First-principles data

fluorine substituting for oxygen in amorphous InGaZnO₄ generated with a cooling rate of 270 K/ps, on the oxygen site formerly bound to gallium at 1.88 and 2.22 Å and to indium at 2.18 and 2.30 Å; DD-PBE0 (remark: a learned potential made the glass; not checked against measurements; one site in one model; may include the glass's own relaxation; includes a lasting rearrangement of the glass); transition level below conduction band (+1/-1): 0.40 eV